{"formula": "SiHCl3 on Cu(111)", "xc": "rev-vdW-DF2", "remark": "this method missed its lab check on binding energies", "harmonic Gibbs free energy of adsorption at 10 Pa and 200 °C [eV]": 0.82, "harmonic Gibbs free energy of adsorption at 10 Pa and 300 °C [eV]": 1.05, "harmonic Gibbs free energy of adsorption at 10 Pa and 400 °C [eV]": 1.28}
{"formula": "Al(acac)(CH3)2 adsorbed on Al/Ir-terminated IrAl(110)", "case": "acac: acetylacetonate", "xc": "r2SCAN+rVV10//rev-vdW-DF2", "remark": "the same calculation in rev-vdW-DF2 missed its lab check on binding energies; a bond is so stretched that an adsorbate may be little more than its pieces", "harmonic Gibbs free energy of adsorption at 10 Pa and 200 °C [eV]": -0.56, "harmonic Gibbs free energy of adsorption at 10 Pa and 300 °C [eV]": -0.19, "harmonic Gibbs free energy of adsorption at 10 Pa and 400 °C [eV]": 0.18}
{"formula": "Al(C2H5)2(dmap) adsorbed on Al/Ni-terminated NiAl(110)", "case": "dmap: 1-dimethylamino-2-propoxide", "xc": "optB88-vdW//rev-vdW-DF2", "remark": "the same calculation in rev-vdW-DF2 missed its lab check on binding energies", "harmonic Gibbs free energy of adsorption at 10 Pa and 200 °C [eV]": -0.35, "harmonic Gibbs free energy of adsorption at 10 Pa and 300 °C [eV]": -0.05, "harmonic Gibbs free energy of adsorption at 10 Pa and 400 °C [eV]": 0.25}
{"formula": "P(CH3)3 on Al-terminated θ-CuAl2(001)", "xc": "RPBE//rev-vdW-DF2", "remark": "the same calculation in rev-vdW-DF2 missed its lab check on binding energies", "harmonic Gibbs free energy of adsorption at 10 Pa and 200 °C [eV]": 0.73, "harmonic Gibbs free energy of adsorption at 10 Pa and 300 °C [eV]": 0.97, "harmonic Gibbs free energy of adsorption at 10 Pa and 400 °C [eV]": 1.21}
{"formula": "BHF2 adsorbed on Ru(0001)", "xc": "optB88-vdW//rev-vdW-DF2", "remark": "the same calculation in rev-vdW-DF2 missed its lab check on binding energies", "harmonic Gibbs free energy of adsorption at 10 Pa and 200 °C [eV]": 0.21, "harmonic Gibbs free energy of adsorption at 10 Pa and 300 °C [eV]": 0.44, "harmonic Gibbs free energy of adsorption at 10 Pa and 400 °C [eV]": 0.68}
{"formula": "Al(C2H5)Br2 adsorbed on the (110) facet of Al3Ta with Al as the terminating layer", "xc": "r2SCAN+rVV10//rev-vdW-DF2", "remark": "the same calculation in rev-vdW-DF2 missed its lab check on binding energies", "harmonic Gibbs free energy of adsorption at 10 Pa and 200 °C [eV]": -0.90, "harmonic Gibbs free energy of adsorption at 10 Pa and 300 °C [eV]": -0.62, "harmonic Gibbs free energy of adsorption at 10 Pa and 400 °C [eV]": -0.35}
{"formula": "AlCl3 on W(110)", "xc": "rev-vdW-DF2", "remark": "this method missed its lab check on binding energies; some starts fell apart, so it may be short-lived", "harmonic Gibbs free energy of adsorption at 10 Pa and 200 °C [eV]": -1.21, "harmonic Gibbs free energy of adsorption at 10 Pa and 300 °C [eV]": -0.97, "harmonic Gibbs free energy of adsorption at 10 Pa and 400 °C [eV]": -0.73}
{"formula": "MoO2I2 on Mo(111)", "xc": "rev-vdW-DF2", "remark": "this method missed its lab check on binding energies; a bond is so stretched that an adsorbate may be little more than its pieces; some starts fell apart, so it may be short-lived", "harmonic Gibbs free energy of adsorption at 10 Pa and 200 °C [eV]": -5.82, "harmonic Gibbs free energy of adsorption at 10 Pa and 300 °C [eV]": -5.52, "harmonic Gibbs free energy of adsorption at 10 Pa and 400 °C [eV]": -5.23}